DFT results

With r2SCAN, we obtain for PdRh₂Se₄ (C2/m) a width of hyperbolic range of 0.00 eV and a mean interband ε2 from 800 to 2500 nm of 28.